[PBEsol ΔSCF on r2SCAN+rVV10 geometries] bare NiAl(110), Si atom (bonded to O and 3 C) of intact adsorbed SiMe3(OMe), coverage 1.08 per nm² (remark: its lab check passed, but had no case like this; the hole is probably overscreened in this small cell): core-level Si 2p3/2 binding energy (from the Fermi level, calibrated to one measured line) = 101.68 eV
[HSE06 on r2SCAN geometries] amorphous phase of InGaZnO4 (3 K/ps quench), O atom (bonded to 1 In, 1 Ga and 2 Zn; 3.61 Å from the defect) at an O vacancy holding one H (charge +1; as H on metal; the missing O was bonded to 1 In, 1 Ga and 2 Zn; nearest metals Zn at 1.7 Å, Zn at 1.8 Å, Ga at 2.1 Å, In at 3.0 Å and Zn at 3.2 Å) (remark: such values missed their lab check; a learned potential made the glass; includes a lasting rearrangement of the glass): quadrupole coupling C_Q of ¹⁷O = -4.28 MHz
[DD-PBE0] chlorine substituting for oxygen in amorphous indium gallium zinc oxide (In:Ga:Zn = 1:2:1), at an O site originally bonded to Ga at 1.86 Å, In at 2.06 Å, In at 2.16 Å, Fermi level at the conduction band minimum, against ½Cl2 and ½O2 (remark: a learned potential made the glass; not checked against measurements; one site in one model; may include the glass's own relaxation): formation energy (charge +1) = 2.39 eV
[harmonic transition-state theory on RPBE//rev-vdW-DF2] reaction Mo(C6H6)* → Mo(cyclo[CCHCHCHCHCH])* + H* on Si-terminated hexagonal MoSi2(10-11): log10 of the forward rate constant in s⁻¹ (200 °C) = -7.7, log10 of the forward rate constant in s⁻¹ (300 °C) = -4.1, log10 of the forward rate constant in s⁻¹ (400 °C) = -1.5, log10 of the backward rate constant in s⁻¹ (300 °C, per site at unit coverages) = -0.1
[DD-PBE0 on HSE06 geometries] rutile tin dioxide, Fe-on-Sn substitution, charge +1, spin 3/2, about D2h symmetry, nucleus: Sn with 6 O at 2.05 to 2.12 Å, 3.69 Å from the atom with the most spin, mean of 4 alike (remark: the ground state is unsure): net spin on the atom (in its Voronoi cell) = 0.002 electrons
[HSE06 ΔSCF on r2SCAN geometries] a-In–Ga–Zn–O with cation ratio In:Ga:Zn = 1:3:2, O atom (neighbours Zn at 1.90 Å (which has 3 O), Zn at 1.98 Å (4 O), Zn at 1.98 Å (4 O), Zn at 2.07 Å (4 O); 2.48 Å from the defect) at an O vacancy holding one H (charge +1; as H on metal; the missing O was bonded to 1 In, 1 Ga and 2 Zn; nearest metals Ga at 1.7 Å, Zn at 2.1 Å, Zn at 2.3 Å, In at 2.8 Å and Ga at 3.5 Å) (remark: not checked against measurements; a learned potential made the glass; without the cell's charged background, about 0.2 eV higher per unit of positive charge): core-level O 1s binding-energy shift (relative to its element's mean in the defect-free film) = -0.20 eV
[ωB97M-V//ωB97X-D3(BJ)] gaseous SiCp, name: (cyclopentadienyl)silicon: Si 3p share of the orbital emptied by vertical ionization = 73 %, C 2p share of the orbital emptied by vertical ionization = 24 %, root-mean-square radius of the orbital emptied by vertical ionization = 2.0 Å
[HSE06] monoclinic hafnium oxide (P2_1/c), interstitial Ru, net spin 1 μB at charge +3 and 2 μB at charge +2 (remark: the spin is unsure): transition level above valence band (+3/+2) = 1.82 eV, transition level below conduction band (+3/+2) = 3.90 eV
[PBEsol + Boltzmann transport with a constant relaxation time] LaPtSi2 (Cmcm), r2SCAN structure, axes c < a < b (remark: the same calculation in r2SCAN missed its lab check on Hall coefficients for a constant mean free path; so anisotropic that a polycrystal's value can lie far from the mean): ordinary weak-field Hall coefficient at 295 K (negative if electron-like) (field along a) = 3.41 ×10⁻¹⁰ m³/C, ordinary weak-field Hall coefficient at 295 K (negative if electron-like) (field along b) = 1.26 ×10⁻¹⁰ m³/C, ordinary weak-field Hall coefficient at 295 K (negative if electron-like) (field along c) = 3.25 ×10⁻¹⁰ m³/C, ordinary weak-field Hall coefficient at 295 K (negative if electron-like) (averaged over directions) = 2.64 ×10⁻¹⁰ m³/C
[a collision-limit estimate on CCSD(T)//PBE0-D3(BJ)] the gas-phase reaction Y(MeCp)3 → Y(MeCp)2 + MeCp (remark: not checked against measurements; the program warned about an electronic state): log10 of an upper bound on the high-pressure rate constant in s⁻¹ (200 °C) = -22.9, log10 of an upper bound on the high-pressure rate constant in s⁻¹ (300 °C) = -15.2, log10 of an upper bound on the high-pressure rate constant in s⁻¹ (400 °C) = -9.8
[scalar-relativistic r2SCAN] O + Cl system (two neutral atoms in free space), lowest electronic state found: highest occupied orbital energy (0.1 Å apart) = -2.96 eV, highest occupied orbital energy (0.125 Å apart) = -3.10 eV, highest occupied orbital energy (0.15 Å apart) = -3.32 eV, highest occupied orbital energy (0.2 Å apart) = -3.73 eV, highest occupied orbital energy (0.25 Å apart) = -3.95 eV, highest occupied orbital energy (0.3 Å apart) = -4.00 eV
[r2SCAN+rVV10] pristine InP(110), reaction As (adatom) + P (top layer) → As (top layer) + P (adatom) (incorporation of an adatom), 1.47 nm² cell (remark: its k-points omit Γ, so the gap may be too wide): highest occupied level of the slab (with As as an adatom, relative to vacuum) = -5.47 eV, lowest unoccupied level of the slab (with As as an adatom, relative to vacuum) = -4.41 eV, highest occupied level of the slab (with As in the top layer, and the P atom that it displaced as an adatom nearby, relative to vacuum) = -5.40 eV, lowest unoccupied level of the slab (with As in the top layer, and the P atom that it displaced as an adatom nearby, relative to vacuum) = -4.50 eV
[rev-vdW-DF2] adsorbed Mo atom on B-covered Mo(110) (B coverage 23.2 nm⁻²), 1.12 nm² cell: shortest bond from adsorbate Mo to surface B = 2.14 Å, shortest bond from adsorbate Mo to surface Mo = 2.98 Å
[rev-vdW-DF2] HBr adsorbed on the Si-terminated C54 TiSi2(111) surface: Br-H bond length within the adsorbate = 1.47 Å
[rev-vdW-DF2//r2SCAN+rVV10] pristine (100) surface of TiN, reaction Ru(tmm)(CO)3 → Ru(tmm)(CO)2* + CO* (Ru(tmm)(CO)3 = tricarbonyl(trimethylenemethane)ruthenium) at a full inhibitor layer of benzenethiol (bound by PhSH → C6H5S* + ½ H2; 2.8 per nm²), 1.78 nm² cell (remark: not checked against measurements; a higher saddle may lie on the way; from a constrained structure, not a true saddle; its electronic state is in doubt; other bonds change too): activation barrier (from the adsorbed state) = 1.22 eV
[ωB97M-V//ωB97X-D3(BJ)] the gas-phase dissociation SeCl(OiPr)⁺ → SeCl + OiPr⁺ (rearranged) (remark: not checked against measurements; the ion is at best metastable): dissociation energy at 0 K = -0.52 eV